DFT results

| Compound | System | Theory | Remark | Result |
|---|---|---|---|---|
| KNbO3 (perovskite) | (110) epilayer, biaxial strain 0%, SG R3m, pseudocubic a ≤ b, single domain, T = 0 K, const. strain | r²SCAN+rVV10 with PBEsol's Born charges and ε∞ | this method missed its lab check; the cell is polar, so this may be a frozen ferroelectric's response; one mode may be slightly unstable | lowest principal static permittivity 27.4; middle principal static permittivity 48.1; highest principal static permittivity 48.5 |
| bare W(110) | C atom (bonded to 3 H and C) of intact adsorbed RuCpEt(CO)2, coverage 0.88 per nm² | RPBE ΔSCF on r²SCAN+rVV10 geometries | not checked against measurements | core-level C 1s binding-energy shift (relative to C bonded to 3 H and C in gaseous RuCpEt(CO)2, after adding the adsorbate-free surface's work function) -0.79 eV |